DFT results

ordered Ge0.125Si0.875 (No. 121), V_{Ge}^{×}, 32-atom cell by DFT (PBEsol) -> computed electronic gap between occupied and empty levels 0.000 eV